At the HSE06 level, an O vacancy near the interface of amorphous HfO2 on amorphous InGa3Zn2O8 (4.4 Å into the amorphous HfO2 from interface 1, at a site bonded to 3 Hf, Fermi level at the VBM of amorphous InGa3Zn2O8, against O2 molecules) (remark: one site in one model; the defect moves or rebonds away from this site; a lower structure may be missing; not checked against measurements) shows a ΔH_f (q = +2) of -3.83 eV. According to HSE06, O at an interstitial site in amorphous In-Zn oxide (In:Zn = 1:3 at. ratio) (at a site where it rests at charge 0 as a peroxide ion, with O bonded to Zn at 1.94 Å, Zn at 2.09 Å, In at 2.42 Å, and O bonded to Zn at 2.01 Å, In at 2.16 Å, Zn at 2.50 Å, Fermi level at the conduction band minimum, against ½O2) (remark: a learned potential made the glass; not checked against measurements, and a related check on crystals missed; a single hole may be bound too weakly; one site in one model) has a charged-state formation energy (q = -1) of 0.79 eV. At the r2SCAN+rVV10//rev-vdW-DF2 level, SiClI(ads) on NiSi2(111) with Si termination (remark: the same calculation in rev-vdW-DF2 missed its lab check; some starts fell apart, so it may be short-lived) shows a formation energy referenced to gas-phase HCl, SiH4, HI and H2 of -2.01 eV. At the rev-vdW-DF2 level, MoH2Cp adsorbed on Mo(111) (remark: this method missed its lab check) shows a reaction energy of formation from solid molybdenum, gaseous CH4 and gaseous H2 of 2.44 eV. According to rev-vdW-DF2, NH2NH adsorbed on Rh(111) precovered with 7.9 NH per nm² (1.01 nm² cell) (remark: this method missed its lab check on clean surfaces) has a formation energy with NH3(g) and H2(g) as reference states of 2.16 eV and a ΔΔE_ads vs. clean surface (positive = weaker binding) of 1.71 eV. According to HSE06, interstitial O in amorphous In-Ga-Zn oxide (In:Ga:Zn = 2:1:3) (at a site where it rests at charge 0 as a peroxide ion, with O bonded to In at 2.16 Å, In at 2.25 Å, In at 2.29 Å, and O bonded to Zn at 2.07 Å, Zn at 2.10 Å, Fermi level at the conduction band minimum, against ½O2) (remark: a learned potential made the glass; not checked against measurements, and a related check on crystals missed; one site in one model) has a charged-state formation energy (q = 0) of 1.00 eV. At the DD-PBE0 level, F on O's site in amorphous Ga-Zn oxide (Ga:Zn = 1:5) (at an O site originally bonded to Ga at 1.80 Å, Ga at 1.82 Å, Zn at 1.96 Å, Fermi level at the conduction band minimum, against ½F2 and ½O2) (remark: a learned potential made the glass; not checked against measurements; one site in one model; the ion has left its site, so it's more like an interstitial near a neutral vacancy) shows a charged-state formation energy (q = -1) of 0.02 eV. At the optB88-vdW//rev-vdW-DF2 level, adsorbed SiH3SiHSiH3 on Ni/Si-terminated NiSi(111) (remark: the same calculation in rev-vdW-DF2 missed its lab check) shows a formation energy with SiH4(g) and H2(g) as reference states of -1.20 eV. According to r2SCAN+rVV10//rev-vdW-DF2, atomic H adsorbed on Al/Ni-terminated NiAl(110) precovered with 10.7 O per nm² (0.94 nm² cell) (remark: the same calculation in rev-vdW-DF2 missed its lab check on clean surfaces; the surface itself rearranges) has a ΔE_form, H2(g) reference of -0.64 eV and a ΔΔE_ads vs. clean surface (positive = weaker binding) of -0.19 eV. According to HSE06 (relaxed in HSE06), one Cl atom replacing one O atom in a-InGaZnO4 at a reduced density of 4.75 g/cm³ (threefold O site in the pristine host with Zn at 2.06 Å and In at 2.07 and 2.09 Å, E_F = E_C, ½Cl2 and ½O2 as references) (remark: a learned potential made the glass; not checked against measurements; one site in one model; the ion has left its site, so it's more like an interstitial near a neutral vacancy) has a charged-state formation energy (q = -1) of 0.78 eV. At the rev-vdW-DF2 level, cyclo[CH2CH2CH2CHCHCH] adsorbed on Al-terminated γ-TiAl(110) (remark: this method missed its lab check) shows a formation energy with CH4(g) and H2(g) as reference states of 5.06 eV. According to DD-PBE0, interstitial O in amorphous In-Ga-Zn oxide (In:Ga:Zn = 1:4:1) (at a site where it rests at charge 0 as a peroxide ion, with O bonded to Ga at 1.96 Å, In at 2.28 Å, and O bonded to Ga at 1.97 Å, Ga at 2.11 Å, Fermi level at the conduction band minimum, against ½O2) (remark: a learned potential made the glass; not checked against measurements, and a related check on crystals missed; a single hole may be bound too weakly; one site in one model) has a charged-state formation energy (q = -1) of -0.07 eV. At the HSE06 level, O-site vacancy in 5:1 In:Zn amorphous oxide (cation atomic ratio) (mean over 9 sites with 4 In around the O site, Fermi level at the conduction band minimum, against ½O2) (remark: a learned potential made the glass; not checked against measurements) shows a charged-state formation energy (q = +2) of 1.84 eV. According to HSE06, one added water molecule (whole or as two hydroxyls) in amorphous In-Zn oxide (In:Zn = 1:5) (at a site beside a void where it rests at charge 0 as two hydroxyls, with O bonded to Zn at 1.94 Å, Zn at 2.08 Å, Zn at 2.12 Å, and O bonded to Zn at 1.95 Å, Zn at 1.99 Å, Zn at 2.44 Å, Fermi level at the conduction band minimum, against water vapour) (remark: a learned potential made the glass; not checked against measurements, and a related check on crystals missed; without dispersion; one site in one model; includes a lasting rearrangement of the glass) has a charged-state formation energy (q = 0) of -1.14 eV. According to r2SCAN+rVV10//rev-vdW-DF2, cyclic CCCHCHCHCH adsorbed on the Ir(111) surface (remark: the same calculation in rev-vdW-DF2 missed its lab check) has a formation energy with CH4(g) and H2(g) as reference states of 6.61 eV. According to rev-vdW-DF2, CH3CH2CH2CH2(ads) on Mo3Si(110) with Si termination (remark: this method missed its lab check) has a formation energy with CH4(g) and H2(g) as reference states of 1.76 eV. At the r2SCAN+rVV10//rev-vdW-DF2 level, CCO adsorbed on Pt(111) (remark: the same calculation in rev-vdW-DF2 missed its lab check) shows a formation energy referenced to gas-phase CH4, H2O and H2 of 3.19 eV. At the RPBE//rev-vdW-DF2 level, adsorbed Ta(NH3)I on ε-TaN(10-11) (N termination) (remark: the same calculation in rev-vdW-DF2 missed its lab check) shows a formation energy (reference phases: Ta(s), HI(g), NH3(g), H2(g)) of -1.84 eV. According to r2SCAN, O interstitial near the amorphous Al2O3/amorphous InGaZn4O7 interface (0.6 Å into the amorphous InGaZn4O7 from interface 2, bonded to 1 In + 1 O + 1 Zn at charge 0, bonded to 1 Al + 2 In + 1 Zn at charge -2, Fermi level at the VBM of amorphous InGaZn4O7, against O2 molecules) (remark: one site in one model; not converged with the cell's size; not checked against measurements) has a ΔH_f (q = -1) of 1.23 eV and a ΔH_f (q = -2) of 1.83 eV. At the RPBE//rev-vdW-DF2 level, atomic N adsorbed on Ru/Si-terminated CsCl-type RuSi(110) (remark: the same calculation in rev-vdW-DF2 missed its lab check) shows a formation energy with NH3(g) and H2(g) as reference states of 1.24 eV. According to RPBE//rev-vdW-DF2, SiHN(C(CH3)(NCH3))(CH3) adsorbed on Sc/Si-terminated ScSi(010) (axes c < a < b) (remark: the same calculation in rev-vdW-DF2 missed its lab check; the program warned about an electronic state) has a formation energy referenced to gas-phase CH4, NH3, SiH4 and H2 of 4.52 eV. According to HISS, oxygen interstitial in a-Ga2O3 (peroxide configuration when the defect charge is 0, one O coordinated to Ga at 1.92 and 2.08 Å, the other to Ga at 1.89 and 2.10 Å, Fermi energy at the conduction band edge, relative to ½O2) (remark: a learned potential made the glass; not checked against measurements, and a related check on crystals missed; a single hole may be bound too weakly; one site in one model) has a charged-state formation energy (q = -1) of -0.50 eV. At the RPBE//rev-vdW-DF2 level, adsorbed CCHCHCHCC on Al/Sc-terminated Al3Sc(111) (remark: the same calculation in rev-vdW-DF2 missed its lab check) shows a formation energy with CH4(g) and H2(g) as reference states of 9.48 eV. According to rev-vdW-DF2, CH3CH2CH adsorbed on Si-terminated C54-TiSi2(111) (remark: this method missed its lab check) has a formation energy with CH4(g) and H2(g) as reference states of 2.02 eV.